Simulation summary

Na2NpGeTe4 (P2/m)
functional: r2SCAN+rVV10
formation energy: -0.86 eV per atom

TmCaNaBr₆ (P3̄1c)
functional: r2SCAN+rVV10
formation energy: -2.11 eV per atom

VNiP2 (Pnma)
functional: r2SCAN
formation energy: -0.70 eV per atom

InAg₄Mg₂ (P1)
functional: r2SCAN
formation energy: -0.08 eV per atom

La2CoSb4 (P-4m2)
functional: r2SCAN+rVV10
formation energy: -0.86 eV per atom

Na₃P₁₁ (Pbcn)
functional: r2SCAN
formation energy: -0.32 eV per atom

Ag₂Mg₃Sr (P6/mmm)
functional: r2SCAN
formation energy: -0.19 eV per atom

NiScP (P2₁/m)
functional: r2SCAN
formation energy: -1.27 eV per atom